Computed values

tetragonal NbRh in P4/mmm / r2SCAN / real permittivity ε′ at 633 nm 3.0 / imaginary relative permittivity (2nk) at 633 nm 37
Ni4AuAl5 in P4/mmm / r2SCAN / real permittivity ε′ at 633 nm -0.09 / imaginary relative permittivity (2nk) at 633 nm 17
tetragonal ScZr₂Pd₉ in P4/mmm / r2SCAN / real permittivity ε′ at 633 nm 34 / imaginary relative permittivity (2nk) at 633 nm 39
LaYAl in I4mm / r2SCAN / real permittivity ε′ at 633 nm -7.6 / imaginary relative permittivity (2nk) at 633 nm 21
cubic CrRhGa₂ in Fm3̄m / r2SCAN / real permittivity ε′ at 633 nm 5.0 / imaginary relative permittivity (2nk) at 633 nm 18
orthorhombic VWCr in Cmcm / r2SCAN / real permittivity ε′ at 633 nm 3.3 / imaginary relative permittivity (2nk) at 633 nm 28
hexagonal SrAu₂Sn in P6₃/mmc / r2SCAN / real permittivity ε′ at 633 nm -7.1 / imaginary relative permittivity (2nk) at 633 nm 9.7
orthorhombic Sr₂Pd₃ in Immm / r2SCAN / real permittivity ε′ at 633 nm 2.5 / imaginary relative permittivity (2nk) at 633 nm 13